Calculated properties

r²SCAN run on Sr7Au3 (P63mc, No. 186) finished: net spin moment = 0.00 μ_B/atom